Within HSE06 hybrid DFT, interstitial F in amorphous WO3 (remark: this method missed its lab check; a learned potential made the glass) is found to have a standard deviation over sites of the vertical level above valence band (charge 0 to -1) of 0.25 eV.

Al-site Zr in amorphous Al₄₀O₆₀ was studied in HSE06 hybrid DFT (remark: this method missed its lab check; a learned potential made the glass), where its standard deviation over sites of the vertical level above valence band (charge 0 to +1) equals 0.30 eV and its standard deviation over sites of the vertical level above valence band (charge -1 to 0) equals 0.61 eV.

Within HSE06 hybrid DFT, interstitial C in amorphous Si2N2O (remark: this method missed its lab check in oxides; a learned potential made the glass; often inside a band) is found to have a standard deviation over sites of the vertical level above valence band (charge -1 to -2) of 0.69 eV.

Within HSE06 hybrid DFT, Ni on Si's site in amorphous Hf2Si2O5N2 (remark: this method missed its lab check in oxides; a learned potential made the glass; only 3 of 6 sites gave a value) is found to have a standard deviation over sites of the vertical level above valence band (charge 0 to -1) of 0.27 eV.